First-principles data

[r2SCAN on r2SCAN+rVV10 geometries] unsupported (1̄11) nanosheet comprising 5 cationic layers of m-HfO₂ (P21/c), double-sided H₂O adsorption, 2 per side per 44 Å² cell (remark: not checked against measurements; sensitive to the arrangement of H): absolute electrostatic potential energy difference between the vacuum regions on either side of the slab = 0.00 eV
[rev-vdW-DF2] SiO₂(101) (α-cristobalite, 4.9 single silanols/nm²), band of the symmetric C-H stretch of CH3 bonded to C (6 modes per cell) at the reacting site after the step O-H* + Mo(NtBu)2(NMe2)2 → O-Mo(NtBu)2(NMe2)* + HNMe2, in-plane cell area of 1.6 nm² (remark: the product may have lower forms): avg. bond length (stretching bonds) = 1.102 angstrom